When AgZnAl₁₄ in Amm2, #38 is calculated with DFT (r2SCAN), the modulus of rigidity is 34.9 GPa, the Young's modulus is 93.0 GPa, the Poisson coefficient is 0.33, the ρ_calc is 3.58 g/cm³, the incompressibility K is 91.9 GPa and the universal anisotropy index (5G_V/GR + KV/KR − 6) is 0.10.
We ran r²SCAN+rVV10 on Y₈SbAs₃Te₄ in R3̄m, #166 and found that its modulus of rigidity is 44.7 GPa, its Young's modulus is 111 GPa, its Poisson coefficient is 0.24, its ρ_calc is 5.95 g/cm³, its incompressibility K is 71.8 GPa and its universal anisotropy index (5G_V/GR + KV/KR − 6) is 1.1.